First-principles data

crystal, case, method, remark, orders of magnitude by which uptake on Cu(111) is faster than on HfO2 at 150 °C, orders of magnitude by which uptake on Cu(111) is faster than on HfO2 at 250 °C
Cu(111) (clean) vs. a-HfO2 (6.7 OH nm⁻²), "initial uptake of (cyclopentadienyl)tris(dimethylamido)hafnium after the inhibitor iodoethane (100 Pa; a full layer wherever it stays), precursor gas at 10 Pa", transition-state theory on optB88-vdW//r2SCAN+rVV10 (no better than guessing on published processes), "r2SCAN+rVV10 missed its lab check on sticking probabilities; first steps on ideal surfaces, not a film's selectivity; one patch of a glass that a learned potential made; this approach missed its lab check on selectivity; uptake on HfO2 is rough", 6.0, 6.3